Within hybrid DFT (HSE06), Zr replacing Ti (ZrTi) in tetragonal TiWNiCu (P4mm) (with 25% zirconium) (remark: doubtful: the cells may differ in a second way, such as a distortion that only some of them made, so their differences needn't come from the stated change) is found to have a density of states within about 0.4 eV of the Fermi level of 0.503 states/eV per atom, a spin polarisation near the Fermi level of 15.44 %, a net spin moment of the cell of 5.013 μB and a largest spin moment on one atom of 0.812 μB.
Within OFR2, Pt replacing Nb (PtNb) (site 2 of 2) in hexagonal NbSe2 (P63/mmc) (substituted fraction x = 1/16) (remark: doubtful: the cells may differ in a second way, such as a distortion that only some of them made, so their differences needn't come from the stated change) is found to have a density of states within about 0.4 eV of the Fermi level of 0.519 states/eV per atom.
Sc6Sb5Se (C2/m) was studied in hybrid DFT (HSE06), where its density of states within about 0.4 eV of the Fermi level equals 0.202 states/eV per atom.
Within rev-vdW-DF2, Hf substituting for Ta (next to 7 Al, 5 Cu, 1 Ta and 3 W) in Ta3WCu4Al4 (Cm) (1 in 9) is found to have a density of states within about 0.4 eV of the Fermi level of 0.461 states/eV per atom.
Si substituting for As (8-fold site) in La2Ir4InAs3 (P-4m2) (1 in 12) was studied in DFT (PBEsol), where its density of states within about 0.4 eV of the Fermi level equals 0.520 states/eV per atom.
Within DFT (r2SCAN), a neutral Nb self-interstitial (Nb_{i}) in orthorhombic ordered NbAs0.125P0.875 (Amm2) (32 atoms/cell) is found to have a density of states within about 0.4 eV of the Fermi level of 0.332 states/eV per atom.
Within DFT (PBEsol), triclinic Ti4Ru2Ir (P-1) is found to have a density of states within about 0.4 eV of the Fermi level of 0.617 states/eV per atom and an energy of mixing from Ti4Ir3 and Ti4Ru3 in the R-3 structure of -37.01 meV/atom.
Y2Cu7Al (P-4m2) was studied in GAM, where its density of states within about 0.4 eV of the Fermi level equals 0.553 states/eV per atom.
Within r2SCAN+rVV10, rhombohedral Yb3Pd4 (R-3) is found to have a density of states within about 0.4 eV of the Fermi level of 6.924 states/eV per atom.
Al replacing Si (AlSi) (site 4 of 5) in monoclinic GeSi5C6 (Cm) (with 6.67% aluminum) was studied in SCAN+rVV10, where its density of states within about 0.4 eV of the Fermi level equals 0.062 states/eV per atom.
Within hybrid DFT (HSE06), Pd substituting for Au in AuAg2 (Fddd) (1 in 8) is found to have a density of states within about 0.4 eV of the Fermi level of 0.253 states/eV per atom.
Within DFT (PBEsol), Ir replacing Mn (IrMn) in cubic MnAl (Pm-3m) (substituted fraction x = 1/16) is found to have a density of states within about 0.4 eV of the Fermi level of 0.919 states/eV per atom, a spin polarisation near the Fermi level of -75.33 %, a net spin moment of the cell of 27.27 μB and a largest spin moment on one atom of 1.939 μB.
monoclinic Y4P2TeSe (C2/m) was studied in DFT (r2SCAN), where its density of states within about 0.4 eV of the Fermi level equals 0.368 states/eV per atom and its energy of mixing from Y2PTe and Y2PSe in the P63/mmc structure equals 11.69 meV/atom.
Within MS-PBEl, Au replacing Ag (AuAg) in tetragonal Ba3MgAg2 (P4/mmm) (substituted fraction x = 1/8) is found to have a density of states within about 0.4 eV of the Fermi level of 0.873 states/eV per atom.
A neutral Pt vacancy defect (VPt) (site 1 of 3) in monoclinic Pt5PdGe2Si (Cm) (27 atoms/cell) was studied in N12, where its density of states within about 0.4 eV of the Fermi level equals 0.236 states/eV per atom.
Within DFT (PBEsol), rhombohedral Ta14AuS2 (R-3) is found to have a density of states within about 0.4 eV of the Fermi level of 0.683 states/eV per atom.
Within DFT (PBEsol), Ti replacing Ta (TiTa) in orthorhombic TaNbMnB4 (Imm2) (substituted fraction x = 1/5) is found to have a density of states within about 0.4 eV of the Fermi level of 0.345 states/eV per atom, a spin polarisation near the Fermi level of 8.94 %, a net spin moment of the cell of 10.54 μB and a largest spin moment on one atom of 2.014 μB.
Within rSCAN, V14PdIr (Pm-3m) (remark: doubtful: the average over energy may be far from the value at the Fermi level itself, and can even change the other way) is found to have a density of states within about 0.4 eV of the Fermi level of 1.161 states/eV per atom.
As replacing Ge (AsGe) in tetragonal YCoRuGe2 (I-4m2) (with 25% arsenic) was studied in DFT-LDA, where its density of states within about 0.4 eV of the Fermi level equals 0.468 states/eV per atom.
Within DFT (r2SCAN), Hf4TiC5 (I4/m) is found to have a density of states within about 0.4 eV of the Fermi level of 0.123 states/eV per atom.
Within hybrid DFT (HSE06), a neutral Mg vacancy defect (VMg) (next to 10 Mg and 2 Pd) in trigonal Mg5Pd (P31m) (72 atoms/cell) is found to have a density of states within about 0.4 eV of the Fermi level of 0.344 states/eV per atom.
Y3Ni2Ag3 (P-62m) was studied in DFT (PBEsol), where its density of states within about 0.4 eV of the Fermi level equals 0.632 states/eV per atom.
Within DFT (r2SCAN), Fe replacing Ni (FeNi) in hexagonal CoNiCu2 (P-6m2) (substituted fraction x = 1/9) is found to have a density of states within about 0.4 eV of the Fermi level of 0.708 states/eV per atom, a spin polarisation near the Fermi level of -46.23 % and a largest spin moment on one atom of 3.167 μB.
Within r2SCAN-L, a neutral Zn vacancy in Sc4RhZnGa2 (R-3m) (32-atom cell) is found to have a density of states within about 0.4 eV of the Fermi level of 0.597 states/eV per atom.